At the PBEsol level, AlCdPt2 (No. 123) shows a bulk elastic modulus of 178 GPa.
At the AM05 level, MnPdPtNi (Pmmm) (on the lattice of MnCoPtNi) (remark: doubtful) shows an average vF of 3.033 10⁵ m/s.
According to PBEsol, Mo3N4W (No. 12) (under uniaxial strain of +2% in the [001] direction, other dimensions fixed) has a calculated bandgap of 0.0 eV.
At the mBEEF level, Au2CuTa (No. 123) shows a calculated bandgap of 0.0 eV.
According to LAK, Al3As7Ga4 (No. 146) (pressurized to 4 GPa) (remark: doubtful: the result may owe much to the strain of another method's geometry) has a calculated minimum direct band gap of 2.520 eV.
According to LDA, CrN2 (P63/mmc) has a mean atomic volume of 7 Å³ per atom.
According to HSE06, Nb8Fe (Fmmm) (at 8 GPa) has a mean atomic volume of 16 Å³ per atom.
According to rSCAN, SnTi (No. 194) has a density of states within about 0.2 eV of the Fermi energy of 0.435 states/eV per atom.
At the HSE06 level, B3 beryllium monosulfide (ε_biax = +0.75% in the (111) plane) shows a calculated minimum direct band gap of 6.749 eV, a directionally averaged hole effective mass (harmonic mean) of 0.465 m_e, an E(ε) − E(0) of 1.139 meV atom⁻¹ and an average in-plane stress (σxx + σyy)/2 (tensile > 0) of 1.754 GPa.
According to HSE06, AlB2-type scandium diboride (No. 191) has a density of states within about 0.2 eV of the Fermi energy of 0.215 states/eV per atom and an average vF of 8.013 10⁵ m/s.
At the MACE-MPA-0 (machine-learned potential) level, Al5AsP4 (No. 166) (remark: without LO-TO splitting) shows a highest Γ-point phonon frequency of 288 cm-1.
According to LDA, Ca2F2Te (No. 164) has a bulk elastic modulus of 61 GPa.
At the PBEsol level, Ni7Si (No. 187) shows a D_calc of 8.777 g/cm^3, an avg. NN distance rNN of 2.440 Å, a unit cell dimension a of 4.895 Å, a length of lattice vector c of 4.002 Å and a ⟨dNN⟩ (Si site, 12-fold coordination) of 2.449 Å.
According to HSE06+D3(BJ), MgO3Sn2 (No. 99) has a calculated minimum direct band gap of 2.312 eV.
According to SevenNet-l3i5 (machine-learned potential), Ag2TiV3Zr6 (No. 63) (remark: not the ground state) has a formation enthalpy of 0.0 eV atom⁻¹.
According to PBEsol, HfMn4W (No. 216) (under uniaxial strain of +4.5% in the [111] direction, other dimensions fixed) (remark: doubtful: the average over energy may be far from the value at the Fermi level itself, and can even change the other way) has a density of states within about 0.2 eV of the Fermi energy of 1.686 states/eV per atom.
According to mBEEF, YTeSe2O (P4/nmm) (on the lattice of LaTeSe2O) has a density of states within about 0.2 eV of the Fermi energy of 0.149 states/eV per atom.
At the PBEsol level, Mg3S2SeTeZn (No. 42) shows a conduction-band effective mass of 0.19 m_e.
At the revTPSS level, AlCu2Ti (No. 194) (+1.5% equibiaxial strain in (0001), other strain components zero) shows a density of states within about 0.2 eV of the Fermi energy of 0.430 states/eV per atom.
At the MACE-MPA-0 (machine-learned potential) level, GaIrTi (No. 194) (remark: without LO-TO splitting) shows a highest Γ-point phonon frequency of 223 cm-1.
According to MACE-MPA-0 (machine-learned potential), AgCo3Ir (No. 160) has a mean atomic volume of 13 Å³ per atom.
At the SG4 level, Bi2O6SrTi (No. 146) (pressurized to 6 GPa) shows a calculated bandgap of 2.8 eV.
At the HSE06 level, C6CrNbTa4 (No. 10) shows a formation enthalpy of -0.6 eV atom⁻¹.
At the HSE12s level, Hf2NiSi2 (No. 12) (ε_biax = +1.2% in the (001) plane) shows a density of states within about 0.2 eV of the Fermi energy of 0.383 states/eV per atom, an E(ε) − E(0) of 3.797 meV atom⁻¹ and an average in-plane stress (σxx + σyy)/2 (tensile > 0) of 3.442 GPa.
According to r²SCAN, Au6CuAl2 (C2/m) has a unit cell dimension a of 10.23 Å, a lattice parameter b of 4.722 Å, a D_calc of 14.64 g/cm^3, an avg. NN distance rNN of 2.612 Å, a conventional unit cell angle β of 127.3 deg and a shortest Al–X distance (X in the first shell) of 2.563 Å.
According to LDA, C10H12Br2CuN4O2 (No. 2) (pressurized to 1 GPa) has a magnetization M of 0.0 μB/atom.
At the LDA level, AsAuSr (No. 187) (+2.4% equibiaxial strain in (0001), other strain components zero) shows a density of states within about 0.2 eV of the Fermi energy of 0.039 states/eV per atom, an E(ε) − E(0) of 18.47 meV atom⁻¹ and an average in-plane stress (σxx + σyy)/2 (tensile > 0) of 5.077 GPa.
According to optB88-vdW, Ag2Au9Cu (No. 12) has a density of states within about 0.4 eV of the Fermi energy of 0.274 states/eV per atom.
At the PBEsol level, indium(II) oxide (InO) (No. 92) shows a directionally averaged hole effective mass (harmonic mean) of 5.928 m_e, an isotropic shear modulus μ (Hill approximation) of 17.47 GPa, a VRH Young's modulus of 47.74 GPa, a C11 of 61.36 GPa and a C12 of 50.61 GPa.
At the r²SCAN level, AlAs5B2Ga2 (No. 8) shows a directionally averaged hole effective mass (harmonic mean) of 0.207 m_e.
At the PBEsol+SOC level, Cs3FeO4 (No. 139) shows a magnetization M of 0.6 μB/atom.
At the r2SCANh level, wadsleyite (Mg2SiO4) (Imma) (at 10 GPa) shows a calculated bandgap of 6.9 eV. Experiment gives Mg2SiO4 (forsterite, Pnma) at ambient pressure a band gap of 8.7 eV (300 K, normal-incidence specular reflectance).